DFT results

aqueous [Sr(C3H2O4)(H2O)6] complex, square antiprismatic, singlet, ligand bound by 2 carboxyl O; ligand, in any protonation state: malonate by ωB97M-V/SMD//B3LYP-D4 with no outer waters -> intrinsic atomic orbital charge on Sr 1.78 e, intrinsic atomic orbital charge on the malonate ligand -1.83 e, mean intrinsic atomic orbital charge per water ligand 0.01 e, intrinsic atomic orbital charge on the most positive H 0.424 e
aqueous [Sr(OH)2(H2O)6], distorted square antiprismatic, singlet by ωB97M-V/SMD//B3LYP-D4 with no outer waters -> intrinsic atomic orbital charge on Sr 1.79 e, mean intrinsic atomic orbital charge per water ligand -0.03 e, mean intrinsic atomic orbital charge per hydroxide ligand -0.81 e, intrinsic atomic orbital charge on the most positive H 0.422 e
aqueous species Sr(NH3)(OH)(H2O)5⁺, pentagonal bipyramidal, singlet by ωB97M-V/SMD//B3LYP-D4 with no outer waters -> intrinsic atomic orbital charge on Sr 1.79 e, intrinsic atomic orbital charge on the ammonia ligand 0.03 e, intrinsic atomic orbital charge on the hydroxide ligand -0.95 e, mean intrinsic atomic orbital charge per water ligand 0.03 e, intrinsic atomic orbital charge on the most positive H 0.424 e
aqueous [SrF(OH)(H2O)6], distorted dodecahedral, singlet by ωB97M-V/SMD//B3LYP-D4 with no outer waters -> intrinsic atomic orbital charge on Sr 1.80 e, intrinsic atomic orbital charge on the F ligand -0.82 e, mean intrinsic atomic orbital charge per water ligand -0.03 e, intrinsic atomic orbital charge on the hydroxide ligand -0.82 e, intrinsic atomic orbital charge on the most positive H 0.424 e